Simulation summary

The (110) surface of Au8Ga2Sb (space group C2/m) (3.7 Å film) was studied in DFT-PBEsol, where its surface energy equals 0.88 J/m².
SrPt3Si2(10-10) (space group P63/mmc) (7.2 Å slab) was studied in SCAN+rVV10 (remark: doubtful: it includes the strain energy of another functional's geometry), where its surface energy equals 1.78 J/m².
The (100) surface of MoRh4Pt4 (space group I4/mmm) (12.2 Å film) was studied in r²SCAN+SOC (remark: doubtful: it includes the strain energy of another functional's geometry), where its surface energy equals 2.50 J/m².
Within hybrid DFT (HSE06), Sc4ZrRu5(110) (space group P4/mmm) (6.8 Å slab) (remark: doubtful: it includes the strain energy of another functional's geometry) is found to have a surface energy of 2.30 J/m².
Ga2BP3(010) (space group Cm) (16.3 Å slab) was studied in HISS (remark: doubtful: it includes the strain energy of another functional's geometry), where its surface energy equals 0.98 J/m².
The (100) surface of SrZn2Sn2 (space group P21/m) (18.7 Å film) was studied in DFT (r2SCAN), where its surface energy equals 0.63 J/m².
The (010) surface of HfSb2 (space group Pnnm) (18.7 Å film) was studied in hybrid DFT (HSE06) (remark: doubtful: it includes the strain energy of another functional's geometry), where its surface energy equals 0.93 J/m².
Within DFT-PBEsol, the (10-10) surface of Y3Pt2AgIn3 (space group P-62m) (20.0 Å film) is found to have a surface energy of 1.48 J/m².
Au5Sn4(101) (space group I4/m) (11.3 Å slab) was studied in hybrid DFT (HSE06) (remark: doubtful: it includes the strain energy of another functional's geometry), where its surface energy equals 0.44 J/m².
CoRhAs2(010) (space group P21/m) (3.5 Å slab) was studied in DFT-PBEsol, where its surface energy equals 0.74 J/m².
Within r²SCAN+SOC, Zr3Nb2N5(110) (space group C2/m) (12.0 Å slab) is found to have a surface energy of 2.33 J/m².
Within DFT (r2SCAN), Zn5S3Se2(100) (space group Imm2) (3.9 Å slab) is found to have a surface energy of 0.39 J/m².
Within PET-OMat-S (machine-learned potential), VW4Si10(001) (space group Fmmm) (11.3 Å slab) is found to have a surface energy of 2.11 J/m².
Within r²SCAN+SOC, Ir3Rh(111) (space group Pm-3m) (17.6 Å slab) (remark: doubtful: it includes the strain energy of another functional's geometry) is found to have a surface energy of 2.43 J/m².
V6WO12(10-11) (space group R-3) (11.2 Å slab) was studied in r²SCAN+rVV10 (remark: doubtful: it includes the strain energy of another functional's geometry), where its surface energy equals 1.51 J/m².
Within WC, TaCoCuAl(110) (space group F-43m) (8.4 Å slab) (remark: doubtful: it includes the strain energy of another functional's geometry) is found to have a surface energy of 2.52 J/m².
Within hybrid DFT (HSE06), MnFe2F8(101) (space group I-42m) (8.7 Å slab) (remark: not the ground state) is found to have a surface energy of 0.44 J/m².
Within SevenNet-l3i5 (machine-learned potential), YRu2CP(100) (space group Cmcm) (7.5 Å slab) is found to have a surface energy of 1.50 J/m².
WPt5(10-10) (space group R32) (8.3 Å slab) was studied in hybrid DFT (HSE06) (remark: doubtful: it includes the strain energy of another functional's geometry), where its surface energy equals 2.21 J/m².
The (100) surface of BaMg2AgSi (space group I4mm) (4.5 Å film) was studied in DFT-PBEsol, where its surface energy equals 0.81 J/m².
hexagonal YH3O3(0001) (space group P63/m) (8.7 Å slab) was studied in DFT (r2SCAN), where its surface energy equals 0.75 J/m².
ZnGePAs(010) (space group Cc) (15.7 Å slab) was studied in WC (remark: doubtful: it includes the strain energy of another functional's geometry), where its surface energy equals 0.78 J/m².
Within SevenNet-l3i5 (machine-learned potential), Ir3Se2Te4(100) (space group C2/m) (9.7 Å slab) is found to have a surface energy of 0.42 J/m².
Within PET-MAD-S 1.6 (machine-learned potential), Hf2ZrNbN4(11-20) (space group P-6m2) (4.6 Å slab) is found to have a surface energy of 2.77 J/m².
Ca3Pd2Au(110) (space group P4/mmm) (9.9 Å slab) was studied in hybrid DFT (HSE06) (remark: doubtful: it includes the strain energy of another functional's geometry), where its surface energy equals 0.65 J/m².
Within hybrid DFT (HSE06), Nb3Au(110) (space group P4/mmm) (4.8 Å slab) (remark: doubtful: it includes the strain energy of another functional's geometry) is found to have a surface energy of 1.97 J/m².
GdFe2B2(101) (space group I4/mmm) (6.7 Å slab) was studied in HSEsol (remark: doubtful: it includes the strain energy of another functional's geometry), where its surface energy equals 1.65 J/m².
Hf5Bi4(001) (space group I4/m) (3.8 Å slab) was studied in DFT-PBEsol, where its surface energy equals 1.27 J/m².
The (10-10) surface of MgAl2B6 (space group P6/mmm) (9.1 Å film) was studied in hybrid DFT (HSE06) (remark: doubtful: it includes the strain energy of another functional's geometry), where its surface energy equals 2.99 J/m².
The (100) surface of Ba2MgAs2 (space group Cmc21) (9.1 Å film) was studied in MACE-MPA-0 (machine-learned potential), where its surface energy equals 0.70 J/m².
Within DFT (r2SCAN), ScVAu4(101) (space group P4/mmm) (12.8 Å slab) is found to have a surface energy of 1.64 J/m².
Within optB88-vdW, the (10-11) surface of Pd3S2 (space group R32) (17.5 Å film) (remark: doubtful: it includes the strain energy of another functional's geometry) is found to have a surface energy of 0.80 J/m².